Cd2SnO4 (space group Pbam) by HSE06 -> magnetization M 0.0 μB/atom
Cu₄MgSb (space group F4̄3m, #216) by r²SCAN -> magnetization M 0.0 μB/atom
Sc12Al11SbN24 (space group Pm) by HSE06 -> magnetization M 0.0 μB/atom
CaGeN (space group R-3m) by r²SCAN -> magnetization M 0.0 μB/atom
La₇Ni₃ (space group P6₃mc, #186) by r²SCAN -> magnetization M 0.0 μB/atom
Na₂NbO₄Rb (space group I4̄2m, #121) by r²SCAN -> magnetization M 0.0 μB/atom
CuGaS₃Zn (space group I4̄2d, #122) by HSE06 -> magnetization M 0.0 μB/atom
Ba3ZnNb2O9 (space group Cmmm) by r²SCAN -> magnetization M 0.0 μB/atom
As₄BeSi₂Zn (space group I4̄, #82) by HSE06 -> magnetization M 0.0 μB/atom
RhAlGe (space group P21/m) by r²SCAN -> magnetization M 0.0 μB/atom
RbLuW2O8 (space group P-3m1) by r²SCAN -> magnetization M 0.0 μB/atom
Ba₃OSb₂ (space group Pbam, #55) by r²SCAN+rVV10 -> magnetization M 0.0 μB/atom
La₅SrTe₈ (space group I4̄, #82) by r²SCAN+rVV10 -> magnetization M 0.0 μB/atom
O₄VZn₂ (space group Imma, #74) by r²SCAN -> magnetization M 0.0 μB/atom
La₄PtTe₃ (space group Cmmm, #65) by HSE06 -> magnetization M 0.0 μB/atom
Ga₂SSi (space group I4̄2d, #122) by rev-vdW-DF2 -> magnetization M 0.0 μB/atom
In₂STe₂ (space group Imm2, #44) by HSEsol -> magnetization M 0.0 μB/atom
Ag₂BaS₄Si (space group I222, #23) by r²SCAN -> magnetization M 0.0 μB/atom
B₂KNbO₆ (space group Pmn2₁, #31) by HSE06+D3 -> magnetization M 0.0 μB/atom
C₂CdSc₃ (space group P6₃/mmc, #194) by r²SCAN -> magnetization M 0.0 μB/atom
La2Zr3Ge4 (space group P21/c) by r²SCAN -> magnetization M 0.1 μB/atom
Al₂Ca₃Ge₂ (space group Immm, #71) by r²SCAN -> magnetization M 0.0 μB/atom
HgZn2Te2S (space group Cmc21) by r²SCAN+rVV10 -> magnetization M 0.0 μB/atom
Zr3PbO (space group Cmcm) by r²SCAN -> magnetization M 0.0 μB/atom